Simulation summary

| Formula | Space group | Functional | Result |
|---|---|---|---|
| rhombohedral ordered Zr0.2Ti0.8N | No. 166 | r²SCAN | formation energy -1.91 eV/atom |
| tetragonal AgCuCdSiSe4 | No. 82 | r²SCAN | electronic permittivity by r2SCAN 7.80 |